DFT results

Q: What does r2SCAN give for PtCoO2 (platinum cobalt oxide) (R-3m, No. 166) (delafossite structure, in shear on (0001) along [01-10], other stresses relaxed)?
A: The length of the most stretched Pt–O bond at 17.5% shear strain is 2.022 Å, the length of the most stretched Pt–O bond at 21% shear strain is 2.034 Å, the length of the most stretched Pt–O bond at 24.5% shear strain is 2.049 Å, the length of the most stretched Pt–O bond at 28% shear strain is 2.069 Å, the length of the most stretched Pt–O bond at 31.5% shear strain is 2.096 Å and the length of the most stretched Pt–O bond at 35% shear strain is 2.132 Å.